evGW@r2SCAN predicts that Bi3SbGe2O10 (space group P1) has a theoretical band gap of 4.07 eV. GW (G₀W₀@r2SCAN) predicts that CaBi2O6 (space group P-31m) has a theoretical band gap of 2.96 eV. HSE06 gives Pt3Ag2 (space group R-3m) a theoretical band gap of 0.00 eV. r2SCAN+rVV10 predicts that the (10-10) surface of Mn3Cu4Ge2 (space group P-62m) (slab thickness = 12.0 Å) has a theoretical band gap of 0.00 eV. MS1 gives the (001) surface of SiSn (space group P4_322) (H-terminated 11.9 Å slab) a theoretical band gap of 1.33 eV. HSE06 gives the (110) surface of CaYPt2 (space group Amm2) (slab thickness = 10.0 Å) a theoretical band gap of 0.00 eV. rSCAN gives CaMgTi2O6 (space group Pmn21) a theoretical band gap of 3.00 eV. optB88-vdW predicts that the (101) surface of Mg2Sc2Ir4B (space group I4/mmm) (slab thickness = 4.7 Å) has a theoretical band gap of 0.00 eV. HISS+SOC gives a (100)-oriented film of SrIn2Bi (roughly 10 angstroms thick, using the ordered phase's crystallographic axes, outermost indium atoms replaced by gallium) a theoretical band gap of 0.00 eV. HSE06 gives a (100) film of HfAu4Ga (about 7 Å thick ({110} on the underlying tetragonal axes), with Ni for the outermost Au) a theoretical band gap of 0.00 eV. sX-LDA predicts that Bi3SbS6 (space group Cmc2_1) has a theoretical band gap of 1.56 eV. HSE06 gives PbSi2Ge3 (space group C222_1) a theoretical band gap of 0.58 eV. r2SCAN predicts that YAu8Al2 (space group C2/m) has a theoretical band gap of 0.00 eV. HSE06 predicts that NbMo4WCN5 (space group Pm) has a theoretical band gap of 0.00 eV. LDA gives a (10-10)-oriented film of La2Ir (around 11 Å in thickness) a theoretical band gap of 0.00 eV. r2SCAN gives a (0001)-oriented film of V2Ru (film thickness ~13 Å, {111}-oriented with respect to the parent cubic axes, Ta in place of the outermost V) a theoretical band gap of 0.00 eV.